DFT results

C on B's site next to Mg on B's site in h-BN (space group P63/mmc) (at the measured lattice, charge -1, spin 1/2, about C1 symmetry, nucleus: B with 3 N at 1.44 to 1.46 Å, 2.48 Å from the atom with the most spin) was studied in r2SCAN on HSE06 geometries (remark: this charge is never the stable one; in a test radical the isotropic part was over 25% off the all-electron value), where its isotropic hyperfine parameter a for ¹¹B equals 6.93 MHz and its ¹¹B anisotropic hyperfine constant b (A∥ = a + 2b) equals 2.89 MHz.